DFT results

According to LAK on r²SCAN geometries, an O atom (bonded to 3 In and 1 Zn; 3.18 Å from the defect) at an O vacancy holding one H (charge +1; as H on metal; the missing O was bonded to 1 In, 1 Ga and 1 Zn; nearest metals In at 1.7 Å, Ga at 2.1 Å, Zn at 2.2 Å, Zn at 2.8 Å and Ga at 3.0 Å) in amorphous phase of InGaZnO4 (3 K/ps quench) (remark: such values missed their lab check; a learned potential made the glass) has a ¹⁷O NMR quadrupolar coupling parameter C_Q of -1.55 MHz.